Within MACE-MPA-0 (machine-learned potential), Pb6SeS2Br6 [C2/m] (remark: doubtful: it includes the strain energy of another functional's geometry) is found to have a formation energy referenced to the R-3m phases of Pb2SeBr2 and Pb2SBr2 of -0.063 meV/atom.
Pb6Se2SBr6 [C2/m, No. 12] was studied in rev-vdW-DF2 (remark: doubtful: it relaxed to a cell whose proportions differ from the given one's by over 8%), where its formation energy referenced to the R-3m phases of Pb2SeBr2 and Pb2SBr2 equals 1.483 meV/atom.